According to r²SCAN, an O atom (bonded to 2 In and 2 Zn; 2.88 Å from the defect) at an O vacancy holding one H (charge +1; as H on metal; the missing O was bonded to 2 In and 2 Zn; nearest metals Zn at 1.8 Å, In at 2.2 Å, In at 2.4 Å, Zn at 2.6 Å and Zn at 3.0 Å) in amorphous indium zinc oxide with an atomic In:Zn ratio of 1:3 (remark: such values missed their lab check; a learned potential made the glass) has a quadrupole coupling C_Q of ¹⁷O of 2.48 MHz and a field-gradient asymmetry η of 0.55.
According to r²SCAN, an In atom (bonded to 5 O; to 4 O without the defect; 2.88 Å from the defect) at interstitial H (charge -1; as a hydroxyl; nearest metals Ga at 2.6 Å, In at 2.7 Å, In at 2.7 Å, In at 2.9 Å and Zn at 3.0 Å) in amorphous InGaZnO$_4$ with a low mass density of 5.24 g cm⁻³ (remark: not checked against measurements; a learned potential made the glass; metals trap two of the electrons, and in HSE06 such forms are almost never as stable as charge +1; includes a lasting rearrangement of the glass; without the cell's charged background, about 0.2 eV higher per unit of positive charge; with the core hole its sign may differ) has an initial-state In 1s binding-energy shift (relative to its element's mean in the defect-free film) of 0.40 eV and an initial-state In 1s binding-energy shift (relative to the same atom without the defect) of 0.05 eV.
At the rev-vdW-DF2 on r2SCAN+rVV10 geometries level, one Ar atom on free-standing monolayer h-BN with a triangular nine-atom hole (six B and three N) whose 9 rim atoms each carry one H (remark: r2SCAN+rVV10 missed its lab check on the few such cases measured) shows an adsorption energy (in its physisorption well, negative if bound) of -0.118 eV.
At the HSE level, an O–P defect pair (O$_{i}$–P$_{Ge}$) in zinc-blende Si$_{0.5}$Ge$_{0.5}$ (ordered alloy, ground-state structure in each charge state) (remark: not checked against measurements) shows a transition level above valence band (+1/-1) of 0.96 eV, a pressure coefficient of the transition level's height above the valence band (+1/-1) of -24 meV/GPa and a pressure coefficient of the transition level's depth below the conduction band (+1/-1) of 7 meV/GPa.
At the r2SCAN+rVV10 level, the etch step (*Si)2(*SiH)SiF + HF(g) + H2O(g) → (*Si)2SiF2 + *SiH2 + H2O(g) (HF breaking the Si-Si dimer bond, with H2O as the proton's relay; doped with P; P in place of a subsurface Si, two bonds from the site) on (2×1) Si(100) with one hydrogen atom chemisorbed on each atom of the surface dimers (1.18 nm² surface cell) (remark: a state is metallic, and so sensitive to the k-mesh; the saddle covers only part of the step) shows a change in the cell's outward dipole (at the transition state, from the surface before the step) of 0.44 e Å, a Hirshfeld charge of the reacting F atom (at the transition state) of -0.16 e and a Hirshfeld charge of the reacting O atom (at the transition state) of -0.08 e.
At the ωB97M-V//r2SCAN+rVV10 level, 2,2,6,6-tetramethyl-3,5-heptanedione (enol) adsorbed on amorphous Al2O3 with 7.2 OH per nm² (not dissociated, surface concentration 0.45E14 cm-2) (remark: not checked against measurements; one small patch, and a learned potential made the glass; the surface is metastable, as it has a lower form) shows an adsorption energy (negative if bound) of -1.60 eV.
According to r2SCAN-D4//ωB97X-D3(BJ), gaseous SbMe3 (name: trimethylantimony) (remark: not checked against measurements) has a vertical ionization energy of 8.27 eV and an adiabatic ionization energy of 7.80 eV.
At the transition-state theory on optB88-vdW//r2SCAN+rVV10 level, Mo(C6H6)2 adsorbed on a full inhibitor layer of acetic acid (bound by AcOH + NH2* → C2H3O2* + NH3; 4.3 per nm²) on amorphous Si$_3$N$_4$ film surface with NH$_2$ and NH site densities of 4.3 and 4.3 nm⁻², respectively (1.16 nm² slab cell, gas phase at 10 Pa) (remark: not checked against measurements; a structure isn't fully relaxed; one patch of a glass that a learned potential made; the slab has a lower form; with estimated vibrations) shows a log10 of the equilibrium fractional coverage by the intact molecule, ignoring reactions (250 °C) of -4.4.
According to r2SCAN+rVV10, the reaction Si-O + H2O → Si-OH + H-O of one molecule with one Si-O bond in amorphous-phase Y$_2$Si$_2$O$_7$ (scission of one typical 1.66 Å bond, first shell of attacked Si: 4 O, of departing O: 1 Si + 2 Y, O-centered angles involving this bond 99° and 126°) (remark: this method missed its lab check on reaction energies; a learned potential made the glass; other bonds change too; the search is unsure in glasses with a metal) has a reaction energy (from the free gas and the empty glass, negative if favourable) of 0.64 eV.
According to r2SCAN+rVV10, a single Au adatom on monolayer WSe2 (remark: this method missed its lab check on barriers) has a hopping diffusion barrier in the easiest direction of 0.014 eV.
According to optB88-vdW//rev-vdW-DF2, the surface reaction CCHCHCHCHC_ads → CCHCHCHCC_ads + H_ads on single-crystal Ir(111) (remark: the same calculation in rev-vdW-DF2 missed its lab check) has an activation barrier from the adsorbed reactant of 1.50 eV.
At the r2SCAN ΔSCF on r2SCAN+rVV10 geometries level, an O atom (in Cl3OW; bonded to W) of reacted WOCl4 (split into Cl3OW (on O and Ru) and Cl (on Ru)) on Ru(0001), with a quarter layer of O in hcp hollows (2×2) (coverage 0.99 per nm²) (remark: its lab check passed, but had no case like this; other products may be lower) shows a core-level O 1s binding energy (from the Fermi level, calibrated to one measured line) of 530.07 eV.
At the HSE06 ΔSCF level, an O atom (bonded to 2 Si at 1.61 to 1.67 Å with an angle of 118°; 1.7 Å from the defect's centre; 3.0 Å into the amorphous SiO2 from the interface at the Si face (0001) of 4H-SiC) at a Si dangling bond (backed by three O) (charge 0; spin moment 1 μB; 4.6 Å into the amorphous SiO2 from the interface at the Si face (0001) of 4H-SiC) in a stack of SiO$_2$ on 4H-SiC(0001) and (000-1) (remark: atoms' shifts narrowly missed their lab check; one small model of the interface; the mean of any spin-split line) shows a core-level O 1s binding-energy shift (relative to the same atom without the defect) of -0.11 eV.
At the optB88-vdW//rev-vdW-DF2 level, CH$_2$CH$_2$I on CH$_2$CHCH$_2$/Mo(110) at a precoverage of 2.7 CH$_2$CHCH$_2$/nm² (surface cell area 1.12 nm²) (remark: the same calculation in rev-vdW-DF2 missed its lab check on clean surfaces) shows a formation energy (against CH4(g), HI(g) and H2(g)) of 0.82 eV.
According to ωB97X-D3(BJ), gaseous Al(SH)2⁻ (singlet, anion of: bis(sulfanyl)aluminium) has a Hirshfeld charge on the Al atom of -0.21 e and a Hirshfeld charge on each sulfanyl ligand of -0.39 e.
At the r²SCAN level, the single Shockley stacking fault (1SSF) (4,2) on the (0001) plane of SiC (P6$_3$mc) (6H polytype, Zhdanov notation read towards the Si face, 2% biaxial compressive strain in the plane) shows an expansion normal to the fault of 0.00 Å and a step in an electron's potential energy across the fault (going towards the cation face) of 0.000 eV.